Relaxed structures from a DFT study of these cases:
- a parallel bilayer of GaSe-type AlSe in AbbA BccB stacking; sites lettered from the bottom, anions in capitals
- a parallel bilayer of GaSe-type AlSe midway between AbbA BccB and AbbA CaaC stacking; sites lettered from the bottom, anions in capitals
- a parallel bilayer of GaSe-type AlSe in AbbA AbbA stacking; sites lettered from the bottom, anions in capitals
- a parallel bilayer of GaSe-type AlSe sliding from AbbA BccB to AbbA CaaC stacking; sites lettered from the bottom, anions in capitals
- a parallel bilayer of GaSe-type AlSe with its upper layer shifted 1/6 of the cell's long diagonal from AbbA AbbA stacking; sites lettered from the bottom, anions in capitals
- a parallel bilayer of GaSe-type AlSe with its upper layer shifted 5/12 of the cell's long diagonal from AbbA AbbA stacking; sites lettered from the bottom, anions in capitals

They can include metastable forms, forms that only their symmetry keeps from distorting, and reference structures, such as a clean host or a free molecule. Many lattices were held, and may come from another functional.

A free-standing sheet (4 Al and 4 Se atoms), relaxed in r2SCAN+rVV10:
8
Lattice="3.24 -1.8706 0 3.24 1.8706 0 0 0 27" pbc="T T F"
Se 0 0 6.639
Al 2.16 0 7.786
Al 2.16 0 10.362
Se 0 0 11.509
Se 0 0 15.491
Al 2.16 0 16.638
Al 2.16 0 19.214
Se 0 0 20.361

A free-standing sheet (4 Al and 4 Se atoms), relaxed in r2SCAN+rVV10 with the layers' lateral shift held:
8
Lattice="3.24 -1.8706 0 3.24 1.8706 0 0 0 27" pbc="T T F"
Se 0.013 0 6.781
Al 2.172 0 7.927
Al 2.149 0 10.503
Se 6.466 0 11.65
Se 1.094 0 15.35
Al 3.25 0 16.497
Al 3.229 0 19.073
Se 1.068 0 20.219

A free-standing sheet (4 Al and 4 Se atoms), relaxed in r2SCAN+rVV10:
8
Lattice="3.24 -1.8706 0 3.24 1.8706 0 0 0 27" pbc="T T F"
Se 0 0 6.943
Al 2.16 0 8.089
Al 2.16 0 10.665
Se 0 0 11.812
Se 2.16 0 15.188
Al 4.32 0 16.334
Al 4.32 0 18.911
Se 2.16 0 20.057

A free-standing sheet (4 Al and 4 Se atoms), relaxed in r2SCAN+rVV10 with the layers' lateral shift held:
8
Lattice="3.24 -1.8706 0 3.24 1.8706 0 0 0 27" pbc="T T F"
Se 6.474 0 6.921
Al 2.154 0 8.067
Al 2.165 0 10.644
Se 0.006 0 11.79
Se 2.695 0 15.21
Al 4.857 0 16.356
Al 4.864 0 18.933
Se 2.704 0 20.079

A free-standing sheet (4 Al and 4 Se atoms), relaxed in r2SCAN+rVV10 with the layers' lateral shift held:
8
Lattice="3.24 -1.8706 0 3.24 1.8706 0 0 0 27" pbc="T T F"
Se 6.479 0 6.884
Al 2.159 0 8.03
Al 2.161 0 10.607
Se 0.001 0 11.754
Se 3.241 0 15.246
Al 5.401 0 16.393
Al 5.399 0 18.97
Se 3.239 0 20.116

A free-standing sheet (2 Al and 2 Se atoms), relaxed in r2SCAN+rVV10:
4
Lattice="3.24 -1.8706 0 3.24 1.8706 0 0 0 27" pbc="T T F"
Se 0 0 11.066
Al 2.16 0 12.212
Al 2.16 0 14.788
Se 0 0 15.934

A free-standing sheet (2 Al and 2 Se atoms), relaxed in r2SCAN+rVV10:
4
Lattice="3.2173 -1.8706 0 3.2173 1.8706 0 0 0 19" pbc="T T F"
Se 6.432 0 7.059
Al 2.147 0 8.211
Al 2.147 0 10.789
Se 6.432 0 11.941

A free-standing sheet (2 Al and 2 Se atoms), relaxed in r2SCAN+rVV10:
4
Lattice="3.2627 -1.8706 0 3.2627 1.8706 0 0 0 19" pbc="T T F"
Se 0.002 0 7.071
Al 2.173 0 8.212
Al 2.173 0 10.788
Se 0.002 0 11.929

A free-standing sheet (4 Al and 4 Se atoms), relaxed in rev-vdW-DF2:
8
Lattice="3.2521 -1.8776 0 3.2521 1.8776 0 0 0 28" pbc="T T F"
Se 0 0 7.145
Al 2.168 0 8.316
Al 2.168 0 10.895
Se 0 0 12.068
Se 0 0 15.932
Al 2.168 0 17.105
Al 2.168 0 19.684
Se 0 0 20.855

A free-standing sheet (4 Al and 4 Se atoms), relaxed in rev-vdW-DF2 with the layers' lateral shift held:
8
Lattice="3.2521 -1.8776 0 3.2521 1.8776 0 0 0 28" pbc="T T F"
Se 0.015 0 7.273
Al 2.183 0 8.444
Al 2.155 0 11.023
Se 6.487 0 12.196
Se 1.1 0 15.804
Al 3.264 0 16.977
Al 3.238 0 19.556
Se 1.07 0 20.727

A free-standing sheet (4 Al and 4 Se atoms), relaxed in rev-vdW-DF2:
8
Lattice="3.2521 -1.8776 0 3.2521 1.8776 0 0 0 28" pbc="T T F"
Se 0 0 7.442
Al 2.168 0 8.613
Al 2.168 0 11.192
Se 0 0 12.365
Se 2.168 0 15.635
Al 4.336 0 16.807
Al 4.336 0 19.387
Se 2.168 0 20.558

A free-standing sheet (4 Al and 4 Se atoms), relaxed in rev-vdW-DF2 with the layers' lateral shift held:
8
Lattice="3.2521 -1.8776 0 3.2521 1.8776 0 0 0 28" pbc="T T F"
Se 6.497 0 7.412
Al 2.161 0 8.583
Al 2.175 0 11.162
Se 0.008 0 12.335
Se 2.704 0 15.665
Al 4.875 0 16.838
Al 4.883 0 19.417
Se 2.715 0 20.588

A free-standing sheet (4 Al and 4 Se atoms), relaxed in rev-vdW-DF2 with the layers' lateral shift held:
8
Lattice="3.2521 -1.8776 0 3.2521 1.8776 0 0 0 28" pbc="T T F"
Se 6.502 0 7.39
Al 2.166 0 8.561
Al 2.17 0 11.14
Se 0.001 0 12.313
Se 3.253 0 15.687
Al 5.422 0 16.86
Al 5.418 0 19.439
Se 3.25 0 20.61

A free-standing sheet (2 Al and 2 Se atoms), relaxed in rev-vdW-DF2:
4
Lattice="3.2521 -1.8776 0 3.2521 1.8776 0 0 0 28" pbc="T T F"
Se 0 0 11.54
Al 2.168 0 12.711
Al 2.168 0 15.289
Se 0 0 16.46

A free-standing sheet (2 Al and 2 Se atoms), relaxed in rev-vdW-DF2:
4
Lattice="3.2293 -1.8776 0 3.2293 1.8776 0 0 0 19" pbc="T T F"
Se 6.456 0 7.033
Al 2.155 0 8.21
Al 2.155 0 10.79
Se 6.456 0 11.967

A free-standing sheet (2 Al and 2 Se atoms), relaxed in rev-vdW-DF2:
4
Lattice="3.2748 -1.8776 0 3.2748 1.8776 0 0 0 19" pbc="T T F"
Se 0.002 0 7.046
Al 2.181 0 8.211
Al 2.181 0 10.789
Se 0.002 0 11.954

A free-standing sheet (4 Al and 4 Se atoms), relaxed in optB86b-vdW:
8
Lattice="3.2475 -1.8749 0 3.2475 1.8749 0 0 0 28" pbc="T T F"
Se 0 0 7.141
Al 2.165 0 8.315
Al 2.165 0 10.894
Se 0 0 12.07
Se 0 0 15.93
Al 2.165 0 17.106
Al 2.165 0 19.685
Se 0 0 20.859

A free-standing sheet (4 Al and 4 Se atoms), relaxed in optB86b-vdW with the layers' lateral shift held:
8
Lattice="3.2475 -1.8749 0 3.2475 1.8749 0 0 0 28" pbc="T T F"
Se 0.016 0 7.267
Al 2.18 0 8.441
Al 2.151 0 11.019
Se 6.477 0 12.195
Se 1.099 0 15.805
Al 3.26 0 16.981
Al 3.233 0 19.559
Se 1.068 0 20.733

A free-standing sheet (4 Al and 4 Se atoms), relaxed in optB86b-vdW:
8
Lattice="3.2475 -1.8749 0 3.2475 1.8749 0 0 0 28" pbc="T T F"
Se 0 0 7.433
Al 2.165 0 8.607
Al 2.165 0 11.186
Se 0 0 12.361
Se 2.165 0 15.639
Al 4.33 0 16.814
Al 4.33 0 19.393
Se 2.165 0 20.567

A free-standing sheet (4 Al and 4 Se atoms), relaxed in optB86b-vdW with the layers' lateral shift held:
8
Lattice="3.2475 -1.8749 0 3.2475 1.8749 0 0 0 28" pbc="T T F"
Se 6.488 0 7.404
Al 2.158 0 8.578
Al 2.172 0 11.156
Se 0.008 0 12.332
Se 2.7 0 15.668
Al 4.868 0 16.843
Al 4.876 0 19.422
Se 2.711 0 20.597

A free-standing sheet (4 Al and 4 Se atoms), relaxed in optB86b-vdW with the layers' lateral shift held:
8
Lattice="3.2475 -1.8749 0 3.2475 1.8749 0 0 0 28" pbc="T T F"
Se 6.493 0 7.382
Al 2.163 0 8.556
Al 2.167 0 11.135
Se 0.001 0 12.31
Se 3.249 0 15.69
Al 5.415 0 16.865
Al 5.411 0 19.444
Se 3.246 0 20.618

A free-standing sheet (2 Al and 2 Se atoms), relaxed in optB86b-vdW:
4
Lattice="3.2475 -1.8749 0 3.2475 1.8749 0 0 0 28" pbc="T T F"
Se 0 0 11.537
Al 2.165 0 12.711
Al 2.165 0 15.289
Se 0 0 16.463

A free-standing sheet (2 Al and 2 Se atoms), relaxed in optB86b-vdW:
4
Lattice="3.2247 -1.8749 0 3.2247 1.8749 0 0 0 19" pbc="T T F"
Se 6.447 0 7.03
Al 2.152 0 8.211
Al 2.152 0 10.789
Se 6.447 0 11.97

A free-standing sheet (2 Al and 2 Se atoms), relaxed in optB86b-vdW:
4
Lattice="3.2702 -1.8749 0 3.2702 1.8749 0 0 0 19" pbc="T T F"
Se 0.002 0 7.043
Al 2.178 0 8.211
Al 2.178 0 10.789
Se 0.002 0 11.957

A free-standing sheet (2 Al and 2 Se atoms), relaxed in LDA with the lattice free:
4
Lattice="3.2004 -1.8478 0 3.2004 1.8478 0 0 0 19" pbc="T T F"
Se 0 0 7.053
Al 2.134 0 8.22
Al 2.134 0 10.78
Se 0 0 11.947

A free-standing sheet (4 Al and 4 Se atoms), relaxed in LDA:
8
Lattice="3.2004 -1.8478 0 3.2004 1.8478 0 0 0 27" pbc="T T F"
Se 0 0 6.685
Al 2.134 0 7.852
Al 2.134 0 10.413
Se 0 0 11.582
Se 0 0 15.418
Al 2.134 0 16.587
Al 2.134 0 19.148
Se 0 0 20.315

A free-standing sheet (4 Al and 4 Se atoms), relaxed in LDA with the layers' lateral shift held:
8
Lattice="3.2004 -1.8478 0 3.2004 1.8478 0 0 0 27" pbc="T T F"
Se 0.01 0 6.814
Al 2.144 0 7.981
Al 2.124 0 10.542
Se 6.39 0 11.711
Se 1.077 0 15.289
Al 3.208 0 16.458
Al 3.192 0 19.019
Se 1.058 0 20.186

A free-standing sheet (4 Al and 4 Se atoms), relaxed in LDA:
8
Lattice="3.2004 -1.8478 0 3.2004 1.8478 0 0 0 27" pbc="T T F"
Se 0 0 7.015
Al 2.134 0 8.182
Al 2.134 0 10.743
Se 0 0 11.913
Se 2.134 0 15.087
Al 4.267 0 16.256
Al 4.267 0 18.818
Se 2.134 0 19.985

A free-standing sheet (4 Al and 4 Se atoms), relaxed in LDA with the layers' lateral shift held:
8
Lattice="3.2004 -1.8478 0 3.2004 1.8478 0 0 0 27" pbc="T T F"
Se 6.394 0 6.981
Al 2.126 0 8.148
Al 2.14 0 10.709
Se 0.008 0 11.879
Se 2.662 0 15.121
Al 4.797 0 16.291
Al 4.805 0 18.852
Se 2.671 0 20.019

A free-standing sheet (4 Al and 4 Se atoms), relaxed in LDA with the layers' lateral shift held:
8
Lattice="3.2004 -1.8478 0 3.2004 1.8478 0 0 0 27" pbc="T T F"
Se 6.399 0 6.953
Al 2.132 0 8.12
Al 2.136 0 10.682
Se 0.002 0 11.851
Se 3.202 0 15.149
Al 5.336 0 16.318
Al 5.332 0 18.88
Se 3.198 0 20.047

A free-standing sheet (2 Al and 2 Se atoms), relaxed in LDA:
4
Lattice="3.2004 -1.8478 0 3.2004 1.8478 0 0 0 27" pbc="T T F"
Se 0 0 11.053
Al 2.134 0 12.22
Al 2.134 0 14.78
Se 0 0 15.947

A free-standing sheet (2 Al and 2 Se atoms), relaxed in LDA:
4
Lattice="3.178 -1.8478 0 3.178 1.8478 0 0 0 19" pbc="T T F"
Se 6.354 0 7.046
Al 2.121 0 8.219
Al 2.121 0 10.781
Se 6.354 0 11.954

A free-standing sheet (2 Al and 2 Se atoms), relaxed in LDA:
4
Lattice="3.2228 -1.8478 0 3.2228 1.8478 0 0 0 19" pbc="T T F"
Se 0.002 0 7.06
Al 2.146 0 8.22
Al 2.146 0 10.78
Se 0.002 0 11.94

A free-standing sheet (4 Al and 4 Se atoms), relaxed in r2SCAN+rVV10 with the layers' lateral shift held:
8
Lattice="3.24 -1.8706 0 3.24 1.8706 0 0 0 27" pbc="T T F"
Se 3.239 1.857 6.855
Al 2.159 -0.013 8.001
Al 2.161 0.012 10.577
Se 3.241 -1.855 11.724
Se 3.241 0.452 15.276
Al 5.401 0.456 16.423
Al 5.399 0.481 18.999
Se 3.239 0.482 20.145
